r2SCAN+rVV10 run on single Pd atom on Se-deficient freestanding monolayer 1T-PtSe2, with a closest pair of Se atoms removed from the top and bottom surfaces, landing site, 46 atoms in the sheet supercell finished: HOMO level, with the atom-side vacuum level as zero = -5.51 eV, LUMO energy relative to the vacuum level on the atom's side = -4.64 eV
r2SCAN+rVV10 run on Al adatom on free-standing O-doped 1H-MoS2 monolayer (one upper-face S replaced by O), adatom arriving from the upper side, at its relaxed position, 81-atom periodic layer (remark: the spin state depends on the k-mesh) finished: HOMO level, with the atom-side vacuum level as zero = -4.46 eV, LUMO energy relative to the vacuum level on the atom's side = -4.36 eV
r2SCAN+rVV10 run on single Ru atom on freestanding monolayer h-BN with one B vacancy, landing site, 71 atoms in the sheet supercell finished: HOMO level, with the atom-side vacuum level as zero = -4.39 eV, LUMO energy relative to the vacuum level on the atom's side = -3.42 eV
HSE06+rVV10 on r2SCAN+rVV10 geometries run on one Bi atom on free-standing monolayer 1H-MoSe2 with a vacancy of one Mo and all its six Se neighbours, where it lands, in a periodic sheet of 74 atoms finished: HOMO level, with the atom-side vacuum level as zero = -5.59 eV, LUMO energy relative to the vacuum level on the atom's side = -5.06 eV